Q: What does r2SCAN+rVV10 give for a surface Hf atom (bonded to 6 O, and to F of the adsorbate; 1.8 Å below the adsorbate-free surface's top heavy atom) beside intact adsorbed TiF4 on am-HfO₂ with a surface OH concentration of 6.7 per nm² (coverage 0.84 × 10¹⁴ cm⁻²) (remark: one small patch, and a learned potential made the glass; partly dissociated, with a bond stretched by over 18%; a bond of the surface opens)?
A: The smallest bonded Hf–O distance is 2.02 Å, the distance from Hf to its farthest bonded O neighbor is 2.31 Å and the length of the Hf-F bond to the adsorbed species is 2.08 Å.